Simulation summary

According to r2SCAN+rVV10, SnF4 [I4/mmm] has a bulk modulus of 63 GPa. According to r²SCAN, Mn2FeN3(1 1 2) surface [I4/mmm] has a work function of 4.01 eV. At the r²SCAN level, Pr4MgNi [F-43m] shows a density of 6.06 g/cm³, an energy above competing phases of -3 meV/atom and a states at Fermi level of 0.90 per eV per atom. At the r²SCAN level, the (021) surface of BaZnO2 [Cmcm] (remark: on (021), next to Ba and O) shows a barrier to splitting gaseous H2 in r2SCAN of 0.03 eV, a barrier to splitting adsorbed H2 in r2SCAN of 0.18 eV, a transition-state energy for splitting H2 in r2SCAN of 0.03 eV and an energy of H2's fragments side by side in r2SCAN of -0.50 eV. According to r²SCAN, CsSrI3(1 3 0) surface [Cmcm] has an ionization energy of 5.83 eV. At the r²SCAN level, CaSnF6 [P2_1/c] shows a density-of-states mass of the electrons of 0.78 mₑ, a density-of-states mass of the holes of 34.79 mₑ, an electrons' least distance to the next band, among the states near their edge of 0.68 eV, an electron mass in the lightest direction of 0.79 mₑ, an electron mass in the heaviest direction of 0.81 mₑ and a distance from the electrons' edge to the other spin's of 0.00 eV. According to r²SCAN, NaAg2Mg2Ga3S8 [P2] has a shear modulus of 18 GPa and a Young's modulus of 49 GPa. According to r²SCAN, Y3NbO7(0 1 1) surface [C222_1] has an ionization energy of 6.41 eV. At the r²SCAN level, WSi(2 2 1) surface [P2_13] shows a surface energy of 2.57 J/m2. According to r²SCAN, ScZr11N16 [C2/m] has a shear modulus of 107 GPa and a Young's modulus of 268 GPa. According to HSE, orthorhombic-I HfO2 [Pbca] has a theoretical band gap of 5.97 eV. When HfO2 (phase not stated) is measured, the band gap is 5.65 eV (300 K). According to r2SCANh, Zn16PbGe7Si8As32 [P-4] (non-spin-polarized) has a density of 5.14 g/cm³. According to r²SCAN, K2Dy4Cu4S9(1 0 1) surface [C2/m] has a surface energy of 0.60 J/m2. According to r²SCAN, MnIr4Ga3 [Fd-3m] has a density of 15.47 g/cm³, a cohesive energy of 5.53 eV/atom and a states at Fermi level of 0.192 per eV per atom. At the r²SCAN level, PdIn2 [Pm-3m] shows a shear modulus of 26 GPa and a Young's modulus of 70 GPa. At the GGA-PBEsol level, BaYS2 [R-3m] shows a bulk modulus of 71 GPa. According to r²SCAN, Sr2Ag7Se6(2-1-11) surface [P-31m] (slab: large) has an adsorption energy of COOH by r2SCAN of -0.94 eV, an adsorption energy of HCOO by r2SCAN of -1.29 eV and an adsorption energy of COOH less that of HCOO by r2SCAN of 0.35 eV. According to HSE, MgBr2 [P-31m] has a theoretical band gap of 4.16 eV. Measurements on MgBr2 (P-3m1) find a band gap of 8.2 eV. At the r²SCAN level, RuGaAl(0 0 1) surface [I4mm] shows a surface energy of 1.65 J/m2. At the r2SCAN+rVV10 level, Ba3OTe2 [Pnma] shows a net moment of 0.00 μB/atom. At the HSE level, ZrSn3O8 [P2/m] shows a theoretical band gap of 3.39 eV. According to r²SCAN, Na2BaCuGaSi3 [Pmn2_1] has a theoretical band gap of 0.54 eV. According to r²SCAN, YFe2Si3 [P-3m1] has a net moment of 0.00 μB/atom. According to G0W0@r2SCAN, ordered BSe0.5S0.5 [P2_1/m] (start: r²SCAN) has a least direct gap by G0W0 from r2SCAN of 4.08 eV and an excess of the least direct gap over the band gap by G0W0 from r2SCAN of 0.07 eV. At the r²SCAN level, Sc5Mg2Hf2Ga4B16 [R-3m] shows a flatness of the equilibrium shape of 2.96, a share of the equilibrium shape on its main form of face of 60 %, a mean surface energy of the equilibrium shape of 1.45 J/m² and a formation energy of a 5 nm particle of -0.540 eV per atom. At the r²SCAN level, Hf3NbSi4As4 [C2/m] shows a density of 8.34 g/cm³, an energy above competing phases of 12 meV/atom, a cohesive energy of 5.36 eV/atom and a states at Fermi level of 0.28 per eV per atom. According to r²SCAN, NaIn7As6Te2 [P-4m2] has a volume of 30.7 Å³/atom. At the r²SCAN level, AlTi7N8 [Fm-3m] shows a net moment of 0.00 μB/atom. According to r2SCAN+rVV10, ordered Ga0.2Al0.8N(1 0 -3) surface [P2_1] has an ionization energy of 5.83 eV. At the r²SCAN level, Y4C5 [Pbam] shows an energy of formation of -0.47 eV/atom. At the r²SCAN level, Hf8Ti24CuC20S16 [P3m1] shows a net moment of 0.00 μB/atom. According to r²SCAN, TcSn15Ge32Si16 [P-4] has a shear modulus of 47 GPa and a Young's modulus of 114 GPa.